| formula | system | functional | remark | energy of substitutional Sc relative to the lowest-energy Sc configuration there [eV] | excess energy of the Sc_Rh–V_Rh defect complex over the most favorable Sc state there [eV] | energy of the Sc interstitial/interstitialcy relative to the lowest-energy Sc configuration there [eV] |
|---|---|---|---|---|---|---|
| Sc interface diffusion at the Rh(111) ∥ α-quartz SiO₂(0001) CSL interface (O-terminated) | domain-matched at 13:4 surface unit cells, 13.9° twist, SiO₂ carrying strains of -1.5% and -1.5% | r2SCAN | this method missed its lab check; an idealized interface; metastable, as the host can rebuild around the defect | 0.09 | 0.50 | 0.00 |